r2SCAN + harmonic transition-state theory predicts that a near-interface N dangling bond back-bonded to two Si for Si3N4 on polar Al0.25Ga0.75N faces (2.4 Å into the amorphous Si3N4 from interface 2, the N face, (000-1), of Al0.25Ga0.75N against Si3N4, total charge 0, reaction: N• + H2 → N-H + H) (remark: one path at one site in one model; an end point may not be fully relaxed; only H's modes are counted; no tunnelling; not checked against measurements) has a kinetic isotope effect on the forward rate, hydrogen over deuterium (at 125 °C) of 4.1 and a kinetic isotope effect on the forward rate, hydrogen over deuterium (at 400 °C) of 2.6.

ωB97M-V//ωB97X-D3(BJ) predicts that gaseous C2F3Cl (name: chlorotrifluoroethylene) has a change in the cation's energy on relaxing from the neutral's geometry of -0.47 eV.

optB88-vdW//rev-vdW-DF2 gives Al(CH3)2 adsorbed on the Ru (10-11) facet (remark: the same calculation in rev-vdW-DF2 missed its lab check; some starts fell apart, so it may be short-lived) a formation energy (against Al(s), CH4(g) and H2(g)) of -0.87 eV.

r²SCAN gives a Zn atom (with a share of the trapped electrons; neighbours O at 1.86, 1.87 and 1.95 Å; nearest metal Zn at 3.09 Å; 2.55 Å from the defect) at an O vacancy (charge 0; the missing O was bonded to 1 In and 3 Zn; nearest metals In at 1.3 Å, Zn at 1.7 Å, Zn at 2.4 Å, Zn at 2.6 Å and Zn at 3.5 Å) in a-In-Zn-O (cation ratio In:Zn = 1:2) (remark: such values missed their lab check; a learned potential made the glass) a quadrupole coupling C_Q of ⁶⁷Zn of 54.8 MHz and a field-gradient asymmetry η of 0.26.

HSE gives a C atom (bonded to 3 Si at 1.79 to 1.80 Å; 0.0 Å from the defect's centre; 0.7 Å into the 4H-SiC from the interface) at a C dangling bond (backed by three Si) (charge -1; 0.7 Å into the 4H-SiC from the interface) in a stack of nitrided SiO2 film on a 4H-SiC(11-20) substrate (remark: one small model of the interface) an intrinsic-atomic-orbital (IAO) charge of C (ground state) of -1.24 e.

r2SCAN with semicore states gives an O atom (bonded to 3 In at 1.99 to 2.08 Å) in a-In-Zn-O (cation ratio In:Zn = 5:1) (defect-free, melt-quenched sample 1) (remark: such values missed their lab check; a learned potential made the glass) a quadrupole coupling C_Q of ¹⁷O of 5.13 MHz.

r2SCAN+rVV10 gives coherently strained Cu on Ag(110) (1 ML) a work function of 4.42 eV, a shortest distance from the first layer to substrate Ag of 2.54 Å, a Bader charge per atom of the first layer of 0.07 e, a magnitude of the top layer's Hirshfeld spin moment per atom of 0.00 μB and a top layer's d-band centre relative to the Fermi level of -2.12 eV.

r2SCAN + SOC + Boltzmann transport with a constant mean free path gives Chevrel-phase YMo6S8 (relaxed using the r2SCAN functional) (remark: the same calculation in r2SCAN missed its lab check; so anisotropic that a polycrystal's value can lie far from the mean) an ordinary weak-field Hall coefficient at 295 K (negative if electron-like) (field along a) of 11.3 ×10⁻¹⁰ m³/C, an ordinary weak-field Hall coefficient at 295 K (negative if electron-like) (field along c) of 28.0 ×10⁻¹⁰ m³/C and an ordinary weak-field Hall coefficient at 295 K (negative if electron-like) (averaged over directions) of 16.9 ×10⁻¹⁰ m³/C.

B2GP-PLYP-D3(BJ)//ωB97X-D3(BJ) predicts that the gas-phase dissociation InH2(hmds) → InH2 + hmds (hmds: bis(trimethylsilyl)amido) (remark: not checked against measurements) has a bond dissociation energy at 0 K of 3.69 eV.

r2SCAN+rVV10 predicts that Ti(OMe)4 adsorbed on Si(111), with one H on each top Si atom (molecular adsorption, coverage 0.87 nm⁻²) has a shortest nonbonded distance from adsorbate Ti to surface H of 3.21 Å and a largest change in Ti-O bond length on adsorption of 0.017 Å.

r²SCAN predicts that N on B's site in BN (F-43m) (charge 0) (remark: such values missed their lab check) has an initial-state N 1s binding-energy shift from the perfect crystal (one atom 0.0 Å from the defect's centre) of 2.61 eV, an initial-state N 1s binding-energy shift from the perfect crystal (mean over 3 atoms 1.4 Å from the defect's centre) of 2.00 eV, an initial-state N 1s binding-energy shift from the perfect crystal (one atom 2.3 Å from the defect's centre) of -2.81 eV and an initial-state N 1s binding-energy shift from the perfect crystal (mean over 2 atoms 2.6 Å from the defect's centre) of 0.10 eV.

r2SCAN+rVV10 on rev-vdW-DF2 geometries gives an ordered monolayer of the phosphonic acid C10H6F17O3P (R-PO(OH)2 → RPO3H* + ½ H2, R = 1H,1H,2H,2H-perfluorodecyl) on bare TiN(100) (3.2 molecules per nm², 2 per cell) (remark: not checked against measurements) a reaction energy per molecule (from the uncoated surface and the gas, negative if favourable) of -4.14 eV and a work function of the uncoated surface of 2.79 eV.

DD-r2SCAN gives a P atom occupying an O lattice site in m-hafnia (on O bonded to 3 Hf at 2.08 Å on average, magnetization 0 μB per cell at charge +3 and 1 μB per cell at charge +2, not the lowest-energy form at charge +3) (remark: it has rearranged away from the named sites; one charge is never the lowest (negative U); one vibration describes it poorly; such barriers missed their lab check, and real ones can be far lower) a classical capture barrier from the configuration-coordinate curves (electron capture at charge +3) of 1.72 eV and a Marcus capture barrier (electron capture at charge +3) of 0.20 eV.

r2SCAN+rVV10 on rescaled rev-vdW-DF2 geometries predicts that the Si-terminated C54-TiSi2(111) surface with one Si atom at 4.4 Å depth replaced by Ni (lattice constants ordered a < b < c) (remark: the same calculation in rev-vdW-DF2 missed its lab check on pure metals; the clean surface is partly reconstructed) has a substitution energy (Ni taken from ferromagnetic solid Ni, Si returned to solid Si) of 0.72 eV.

RPBE//rev-vdW-DF2 predicts that the reaction SiF3* → SiF2* + F* on Mo(110) (remark: not checked against measurements) has a reaction energy (each species adsorbed separately) of 0.32 eV.

PBEsol on HSE06 geometries gives a Si dangling bond (backed by three N) (charge +1; 6.4 Å into the amorphous Si3N4 from the interface; nearest its centre are Si at 0.0 Å, N at 1.7 Å and N at 1.7 Å) in a stack of SiO2/Si3N4 (remark: atoms' shifts narrowly missed their lab check; one small model of the interface) an initial-state N 1s binding-energy shift caused by the defect (mean over 2 atoms 3.4 Å from the defect's centre) of 0.54 eV and an initial-state N 1s binding-energy shift caused by the defect (one atom 3.5 Å from the defect's centre) of 0.50 eV.

GGA-PBEsol gives Ag substituting for Al at the Σ5 (310)[001] symmetric tilt grain boundary in RuAl with the CsCl structure (areal solute density 1/0.84 nm⁻²) (remark: not checked against measurements) a Rice-Wang change in the work of separation per solute atom (negative if embrittling) (solute at its most stable site on either fracture surface) of 0.01 eV.

PBEsol with a finer k-mesh on r2SCAN+rVV10 geometries predicts that a wurtzite-phase Al0.67Sc0.33N(0001) layer between two gold (111) contacts held at the same potential (8 cation monolayers, chemically ordered with zigzag rows of the minor cation, single-domain state, abrupt contacts to fcc Au strained onto the film) (remark: the same calculation in r2SCAN+rVV10 missed its lab check; an electrode reconstructed; includes any change in the interface's bonding) has a change in the electron barrier on polarization switching (pointing away from the electrode minus toward it) of 0.65 eV.

r2SCAN+rVV10//rev-vdW-DF2 predicts that the CH2N–NiSi(010) adsorption system (nickel/silicon surface termination, Miller indices in the b < a < c setting) (remark: the same calculation in rev-vdW-DF2 missed its lab check) has a formation energy (against CH4(g), NH3(g) and H2(g)) of 0.94 eV.

GGA-PBEsol predicts that surface V_Zr on ZrSi(001) (CrB prototype, Si/Zr termination) (unreconstructed) (remark: the same calculation in r2SCAN missed its lab check on pure metals' adatoms; uses lower magnetic states in which it wasn't relaxed; this ideal face wouldn't be stable in equilibrium) has a migration barrier (along [100]) of 2.45 eV and an activation energy of diffusion, formation plus migration (along [100], stoichiometric crystal at 300 °C) of 3.17 eV.

a collision-limit estimate on ωB97M(2)//PBE0-D3(BJ) predicts that the gas-phase reaction AlCl3(NH2Me) → AlCl3 + MeNH2 (remark: not checked against measurements) has a log10 of an upper bound on the high-pressure rate constant in s⁻¹ (200 °C) of -1.1, a log10 of an upper bound on the high-pressure rate constant in s⁻¹ (300 °C) of 2.2 and a log10 of an upper bound on the high-pressure rate constant in s⁻¹ (400 °C) of 4.5.

RPBE predicts that a single Ti adatom on bare TiC(100) (remark: the same calculation in r2SCAN+rVV10 missed its lab check on barriers) has a hopping diffusion barrier in the easiest direction of 0.481 eV.

HSE predicts that F on P's site in zinc-blende AlP (F-43m) (charge +2, F relaxed off the site) has a distance from F to Al (the 2 nearest Al among the neighbors of F and of its starting site) of 1.92 Å, a stretching force constant between F and Al (the 2 nearest Al among the neighbors of F and of its starting site) of 2.1 eV/Å², a distance from F to Al (the 3rd to 4th nearest Al among the neighbors of F and of its starting site) of 3.48 Å and a stretching force constant between F and Al (the 3rd to 4th nearest Al among the neighbors of F and of its starting site) of -0.4 eV/Å².

rev-vdW-DF2 gives Ta2O5 (tantala) (C2/m) (remark: has imaginary modes) a shortest O-O distance of 2.565 Å, a shortest O-Ta distance of 1.877 Å and a shortest Ta-Ta distance of 3.341 Å.